Simulation summary

According to ωB97X-D3(BJ), the gas-phase abstraction Pt(MeCp)(CH3)3 + CH3 → Pt(cyclo[C(CH2)CHCHCHCH])(CH3)3 + CH4 has an internuclear separation of the reacting C–H bond in the first reactant of 1.10 Å, a Mayer bond order of the reacting C-H bond in the first reactant of 0.95, a Hirshfeld stockholder charge of the first reactant's platinum atom of 0.49 e and a Hirshfeld charge of the reaction-site C atom in the first reactant of -0.11 e. At the GGA-PBEsol level, Sr-substituted polar orthorhombic Hf₀.₂₅Zr₀.₇₅O₂ with Sr on 3.12% of cation sites and 1.56% of the O sites vacant to compensate it (at zero stress, single quasirandom Zr₂₄Hf₇SrO₆₃ supercell without domain walls, tensor axes: 1 long axis, 3 along P (P = 0 in fluorite)) (remark: not checked against measurements) shows a piezoelectric coefficient e33 of -1.45 C m⁻², a piezoelectric coefficient e31 of -1.39 C m⁻², a piezoelectric coefficient e32 of -1.75 C m⁻², a piezoelectric coefficient e15 of -0.24 C m⁻² and a piezoelectric coefficient e24 of 0.67 C m⁻². According to rev-vdW-DF2//PBE0-D3(BJ), the gas-phase reaction Al(C2H5)2(dmap) → Al(CH3N(CH3)CHCH(CH3)O)(C2H5) + C2H6 (dmap: 1-dimethylamino-2-propoxide) (remark: not checked against measurements) has a ΔH_rxn at 298 K of 141.6 kJ mol⁻¹. According to r²SCAN, an O atom (bonded to 3 In; 2.88 Å from the defect) at interstitial H (charge -1; as a hydroxyl; nearest metals In at 2.6 Å, In at 2.7 Å, In at 2.8 Å, In at 2.8 Å and In at 3.1 Å) in amorphous In₂O₃ (remark: not checked against measurements; a learned potential made the glass; it may ionize in a larger cell; metals trap two of the electrons, and in HSE06 such forms are almost never as stable as charge +1; includes a lasting rearrangement of the glass; without the cell's charged background, about 0.2 eV higher per unit of positive charge; with the core hole its sign may differ) has an initial-state ΔBE(O 1s) vs. the O mean in the defect-free film of -0.34 eV and a defect-induced initial-state shift in the O 1s binding energy of the same atom of -0.48 eV. At the ωB97M-V//ωB97X-D3(BJ) level, the gas-phase dissociative ionization e⁻ + MoPhCl5 → MoPhCl4 + Cl⁺ + 2 e⁻ (remark: not checked against measurements) shows a thermodynamic threshold (T = 0 K) of 13.93 eV. At the B2GP-PLYP-D3(BJ)//ωB97X-D3(BJ) level, the gas-phase ion-pair formation e⁻ + ZnCl(OEt) → Zn(OEt)⁺ + Cl⁻ + e⁻ (remark: not checked against measurements) shows a thermodynamic threshold (T = 0 K) of 9.08 eV. According to r²SCAN, an O atom (bonded to 1 In and 3 Zn; 3.46 Å from the defect) at an O vacancy (charge 0; the missing O was bonded to 1 Ga and 2 Zn; nearest metals Zn at 1.5 Å, Ga at 1.6 Å, Zn at 1.8 Å, Zn at 3.4 Å and In at 3.6 Å) in amorphous In-Ga-Zn oxide (In:Ga:Zn = 1:1:4) (remark: not checked against measurements; a learned potential made the glass; with the core hole its sign may differ) has an initial-state ΔBE(O 1s) vs. the O mean in the defect-free film of -0.26 eV and a defect-induced initial-state shift in the O 1s binding energy of the same atom of 0.03 eV. According to HSE06 + transition-state theory with a kT/h prefactor, vacant O site near the boundary between non-crystalline Al₂O₃ and non-crystalline InGaZnO₄ (2.0 Å into the amorphous Al2O3 from interface 1, total charge +2, reaction: H in the O vacancy + H on a nearby anion → the vacancy + H2) (remark: one path at one site in one model; not checked against measurements) has a decadic logarithm of the forward rate constant in 1/s, corrected for zero-point energy, at 125 °C of -4.9, a decadic logarithm of the forward rate constant in 1/s, corrected for zero-point energy, at 400 °C of 2.6, a log10(k_reverse [s⁻¹]) at 125 °C, incl. ZPE of 8.2 and a log10(k_reverse [s⁻¹]) at 400 °C, incl. ZPE of 10.3. At the PBEsol (partly with r2SCAN force constants) + T-matrix and Boltzmann transport level, La_Mg in magnesium monoxide (MgO) (Fm-3m, cubic) (+1 charge state, 1 × 10²⁰ defects per cm³, excluding phonon scattering by free carriers) (remark: the same calculation in r2SCAN missed its lab check on dopants that give free carriers) shows an average inverse relaxation time for phonon-defect scattering at 2 THz (mass term only) of 4.2 ns⁻¹, an average inverse relaxation time for phonon-defect scattering at 3 THz (mass term only) of 82 ns⁻¹, an average inverse relaxation time for phonon-defect scattering at 4 THz (mass term only) of 400 ns⁻¹, an average inverse relaxation time for phonon-defect scattering at 6 THz (mass term only) of 55 ns⁻¹, an average inverse relaxation time for phonon-defect scattering at 8 THz (mass term only) of 26 ns⁻¹ and an average inverse relaxation time for phonon-defect scattering at 12 THz (mass term only) of 20 ns⁻¹. At the RPBE//rev-vdW-DF2 level, the loss of one Cl atom from adsorbed RhCl(CO)₂ to the Rh(111) surface, leaving Rh(CO)₂* and Cl*, at a CO precoverage of 7.9 per nm² (slab cell with a surface area of 1.01 nm²) (remark: an adsorbed state may be short-lived; the barrier may be too high, as the path starts above the reactants' lowest state; the layer rearranges into a higher form than its reference, and a lower one may exist) shows an energy barrier for the surface reaction from the adsorbed initial state of 0.19 eV. At the rev-vdW-DF2//r2SCAN+rVV10 level, the reaction O-H* + SiMe3Cl + NMe3 → O-SiMe3* + NMe3·HCl (first ligand exchange) on α-cristobalite SiO₂(101) with 4.9 single Si-OH groups per nm² (in-plane supercell area 1.63 nm²) (remark: r2SCAN+rVV10 missed its lab check on barriers; a lower path may exist; the relay never takes the proton) shows an activation barrier from the adsorbed state of 1.10 eV, a relative energy of the transition state (zero = separated reactants) of -0.29 eV and a backward barrier from the adsorbed products of 1.05 eV. According to PBEsol on r2SCAN+rVV10 geometries, Ca-substituted perovskite BaTiO₃ (5 Ca on Ba sites per 8 formula units) (one SQS supercell at zero stress, Pmm2 symmetry, a_pc ≤ b_pc ≤ c_pc) (remark: not checked against measurements) has an average Born effective charge of Ba along the a axis of 2.65 e, an average Ba Born charge Z* parallel to b of 2.70 e, a mean Born effective charge Z*_cc of Ba of 2.96 e, an average Born effective charge of Ca along the a axis of 2.56 e, an average Ca Born charge Z* parallel to b of 2.56 e and a mean Born effective charge Z*_cc of Ca of 2.57 e. According to rev-vdW-DF2, WBr5 adsorbed on Si-terminated tetragonal WSi2(112) has a vibrational zero-point energy change accompanying adsorption of 0.02 eV, a sum of net atomic Bader charges over the adsorbate of -1.31 e, an adsorption-induced work function change at a coverage of one adsorbate per 1.24 nm² of 0.68 eV and a harmonic ν_max of the adsorbate of 213 cm-1. According to r2SCAN on r2SCAN+rVV10 geometries, a C atom (in CHO2; bonded to H and 2 O) of reacted HCOOH (split into CHO2 (on In and Zn) and H (on O)) on clean amorphous InGaZnO₄ (θ = 0.86 nm⁻²) (remark: one small patch, and a learned potential made the glass; other products may be lower) has a net Bader charge of the carbon atom in the ground state of 1.70 e. At the rev-vdW-DF2 level, SiH₃OC(CF₃)(CHC(CF₃)(O)) on Ir(211) (remark: some starts fell apart, so it may be short-lived) shows a nearest-neighbour O_ads–Ir_surf distance of 2.05 Å, a nearest-neighbour C_ads–Ir_surf distance of 2.14 Å, a d_max(O-C) within the adsorbate of 1.36 Å, a max. C-C bond length (adsorbate) of 1.53 Å, an intra-adsorbate O–Si bond length of 1.69 Å and an intra-adsorbate Si–H bond length of 1.49 Å. According to ωB97M-V/SMD//B3LYP-D4, the aqueous hydrolysis of the silicon model compound Si(OH)₃-SiH₃ at the Si-Si bond (microsolvated by 6 additional waters, in pure water, associative channel) (remark: this method missed its lab check) has an overall free-energy barrier ΔG‡ (25 °C, largest climb from the reactants or any earlier minimum) of 90.9 kJ mol⁻¹ and a log₁₀(k_TST/s⁻¹) per bond (pure H₂O, 25 °C) of -3.1.